Simulation summary

compound	case	method	remark	result
α-cristobalite SiO₂(101) slab with single (Q3) silanols at a coverage of 4.9 nm⁻²	C atom (in C4H11N2, which has no bond to the surface; bonded to 3 H and C) of reacted N,N'-dimethylacetamidine (turned into C4H11N2 (with H from the slab, with no bond to the surface)), adsorbate coverage of 0.61 per nm²	PBEsol ΔSCF on r2SCAN+rVV10 geometries	not checked against measurements; other products may be lower	core-level C 1s binding-energy shift (relative to C bonded to 3 H and C in gaseous HMe-amd) 0.64 eV
Ru(0001) with 1 ML of H in fcc sites	C atom (in C11H24HfN3, which has no bond to the surface; bonded to H, 2 C and Hf; one of 5 alike) of reacted HfCp(NMe2)3 (turned into C11H24HfN3 (with H from the slab, with no bond to the surface)), adsorbate coverage of 0.99 per nm²	RPBE ΔSCF on r2SCAN+rVV10 geometries	not checked against measurements; other products may be lower; the hole is probably overscreened in this small cell; a charge-transfer final state, so the main line may lie higher	core-level C 1s binding-energy shift (relative to C bonded to H, 2 C and Hf in gaseous HfCp(NMe2)3, after adding the adsorbate-free surface's work function) 0.69 eV